First-principles data

At the HSE06 level, a Ga vacancy near the SiO<sub>2</sub>/GaN(1-100) interface (GaN side of interface 2, depth 3.4 Å, 4 N first neighbours) (remark: one site in one model; this method missed its lab check) shows a Franck–Condon (vertical) charge transition level, 0 → -1, above the GaN valence band edge of 2.02 eV, an energy gained by relaxing the defect in charge state -1 from the geometry of charge state 0 of 0.50 eV, a Franck–Condon (vertical) charge transition level, -1 → 0, above the GaN valence band edge of 0.93 eV, an energy gained by relaxing the defect in charge state 0 from the geometry of charge state -1 of 0.59 eV and a mass-weighted atomic displacement on charge capture or emission, ΔQ (0/-1) of 2.3 amu^½ Å.
At the HSE06 level, vacant N site near the boundary between Al<sub>2</sub>SiO<sub>5</sub> and GaN(0001) (GaN side of interface 2, the N-face (000-1) of GaN facing Al<sub>2</sub>SiO<sub>5</sub>, 6.1 Å in, 4 Ga neighbours) (remark: one site in one model; a metastable level; not converged with the cell's size; an unsure charge correction; this method missed its lab check; includes rebonding) shows a Franck–Condon (vertical) charge transition level, +3 → +2, above the GaN valence band edge of 2.21 eV, an energy gained by relaxing the defect in charge state +2 from the geometry of charge state +3 of 1.16 eV, a Franck–Condon (vertical) charge transition level, +2 → +3, above the GaN valence band edge of -0.09 eV, an energy gained by relaxing the defect in charge state +3 from the geometry of charge state +2 of 1.15 eV and a mass-weighted atomic displacement on charge capture or emission, ΔQ (+3/+2) of 10.7 amu^½ Å.